First-principles data

Crystal & Symmetry & Functional & Remark & Result \\
\hline
Tm on InGaAs$_{2}$ (110) & - & r2SCAN & - & γ$_{int}$ -3.46 J m-2 \\
orthorhombic Mo$_{2}$C (010) on a tetragonal Ag$_{4}$SiO$_{4}$ (110) substrate & - & r2SCAN+rVV10 & - & d$_{min}$ (film–substrate) 2.10 angstrom; interfacial dipole 0.334 eV \\
AlOF & Pnma & GW (G0W0@r2SCAN) & - & computed band gap E$_{g}$ 9.40 eV \\
R-3m RbLaS2(10-14) on I4/mmm Ca4P2O(001) & - & r2SCAN+rVV10 & - & interfacial work of separation 1.22 J m-2; d$_{min}$ (film–substrate) 2.71 angstrom; interfacial dipole -0.181 eV \\
γ-AgI (110) on a tetragonal SnO$_{2}$ (100) substrate & - & r2SCAN+rVV10 & - & interfacial work of separation 0.462 J m-2; d$_{min}$ (film–substrate) 2.36 angstrom; interfacial dipole -0.691 eV \\
interphase boundary between Au and Re & - & r2SCAN & - & γ$_{int}$ 1.24 J m-2; W$_{sep}$ 2.39 J m-2 \\
TiZnN$_{2}$ & P3m1 & r2SCAN & - & formation enthalpy -1.02 eV atom⁻¹ \\
Fm-3m Ca(111) on P63/mmc CaIn2P2(0001) & - & r2SCAN+rVV10 & - & d$_{min}$ (film–substrate) 3.25 angstrom; interfacial dipole -1.26 eV \\
I-42d CuInS2(101) on Fd-3m Si(100), fit 4 & - & r2SCAN+rVV10 & - & interfacial work of separation 1.52 J m-2; d$_{min}$ (film–substrate) 2.13 angstrom; interfacial dipole 0.651 eV \\
cubic TiCoSb (100) on a rock-salt MgO (100) substrate & - & r2SCAN+rVV10 with HSE06 band edges & - & E$_{v}$(TiCoSb) - E$_{v}$(MgO) 2.50 eV; E$_{c}$(TiCoSb) - E$_{c}$(MgO) -2.79 eV \\
half-Heusler LiAlSi (110) on a zircon-type HfSiO$_{4}$ (100) substrate & - & r2SCAN+rVV10 with HSE06 band edges & - & E$_{v}$(LiAlSi) - E$_{v}$(HfSiO$_{4}$) 5.08 eV; E$_{c}$(LiAlSi) - E$_{c}$(HfSiO$_{4}$) -1.74 eV \\
β-BaO$_{2}$H$_{2}$ (10$\bar{1}$) on a tetragonal BaTiO$_{3}$ (210) substrate & - & r2SCAN+rVV10 with HSE06 band edges & - & E$_{v}$(BaO$_{2}$H$_{2}$) - E$_{v}$(BaTiO$_{3}$) -1.17 eV; E$_{c}$(BaO$_{2}$H$_{2}$) - E$_{c}$(BaTiO$_{3}$) 2.02 eV \\
cubic ZrO$_{2}$ (111) on a cubic SrSe (100) substrate & - & r2SCAN+rVV10 & - & interfacial work of separation 0.686 J m-2; d$_{min}$ (film–substrate) 2.47 angstrom; interfacial dipole 0.532 eV \\
hexagonal Ho (10$\bar{1}$0) on a triclinic CaGe$_{2}$O$_{5}$ (10$\bar{1}$) substrate, coincidence cell 3 & - & r2SCAN+rVV10 & - & d$_{min}$ (film–substrate) 2.08 angstrom; interfacial dipole -1.71 eV \\
orthorhombic CaAg (001) on a fluorite CaF$_{2}$ (111) substrate & - & r2SCAN+rVV10 & - & d$_{min}$ (film–substrate) 2.27 angstrom; interfacial dipole 1.05 eV \\
Pm-3m BaZrO3(100) on Pbam PbZrO3(001) & - & r2SCAN+rVV10 with HSE06 band edges & - & E$_{v}$(BaZrO$_{3}$) - E$_{v}$(PbZrO$_{3}$) -0.600 eV; E$_{c}$(BaZrO$_{3}$) - E$_{c}$(PbZrO$_{3}$) 0.545 eV \\
cubic AlAs (110) on a hexagonal ZnS (10$\bar{1}$0) [4H polytype] substrate & - & r2SCAN+rVV10 & - & interfacial work of separation 0.557 J m-2; d$_{min}$ (film–substrate) 2.34 angstrom; interfacial dipole -0.398 eV \\
tetragonal ZrH$_{2}$ (112)/orthorhombic GeAsSe (001) contact & - & r2SCAN+rVV10 with HSE06 band edges & this method failed a lab check: a barrier's change between two metals on one substrate & Schottky barrier height for electrons 1.04 eV; Schottky barrier height for holes 1.24 eV \\
tetragonal NbPd$_{3}$ (001) on a cubic Cu$_{3}$NbSe$_{4}$ (110) substrate, coincidence cell 2 & - & r2SCAN+rVV10 & - & d$_{min}$ (film–substrate) 2.46 angstrom; interfacial dipole -0.659 eV \\
TiSi on AlGaAs$_{2}$ (110) & - & r2SCAN & - & γ$_{int}$ 1.15 J m-2 \\
HfS$_{3}$/HfNCl bilayer & - & r2SCAN+rVV10 with HSE06 band edges & this method failed a lab check: barrier for holes & E$_{v}$(HfNCl) - E$_{v}$(HfS$_{3}$) -0.921 eV \\
trigonal Cs$_{2}$PtC$_{2}$ (11$\bar{2}$0) on a hexagonal BeO (0001)A substrate & - & r2SCAN+rVV10 & - & interfacial work of separation 0.778 J m-2; d$_{min}$ (film–substrate) 2.44 angstrom; interfacial dipole -0.555 eV \\
monolayer InSe on a TaN (110) electrode & - & r2SCAN+rVV10 & the sheet didn't stay whole & rigid work of separation 3.85 J m-2; interfacial spacing 2.09 angstrom; work function Φ of the contact 4.35 eV; vacuum level with the sheet relative to that without it 1.00 eV \\
tetragonal ScVO$_{4}$ (101) on a TiO$_{2}$ (110) (P4$_{2}$/mnm) substrate, coincidence cell 3 & - & r2SCAN+rVV10 & - & interfacial work of separation 0.786 J m-2; d$_{min}$ (film–substrate) 1.83 angstrom; interfacial dipole -0.183 eV \\